DFT results

At the r²SCAN level, FSeY (P63/mmc, #194) shows a formation enthalpy of -3.18 eV atom⁻¹. At the r²SCAN level, Mn2ScO5 (Cmcm) shows a formation enthalpy of -2.57 eV atom⁻¹. At the r2SCAN0 level, F4HgRb2 (I4/mmm, #139) shows a formation enthalpy of -2.42 eV atom⁻¹. According to r²SCAN, Si31O60(AsO4) (C2) has a formation enthalpy of -2.94 eV atom⁻¹. According to r2SCAN+rVV10, Rb (Fm-3m, #225) has a formation enthalpy of 0.00 eV atom⁻¹. At the r²SCAN level, Ca4Ge7O28RhZr4 (P1, #1) shows a formation enthalpy of -2.56 eV atom⁻¹. At the r²SCAN level, Sc6Co16Si7 (Fm-3m) shows a formation enthalpy of -0.54 eV atom⁻¹. According to r2SCANh, Cu23Se32Ta8Tl (P-42m, #111) has a formation enthalpy of -0.62 eV atom⁻¹.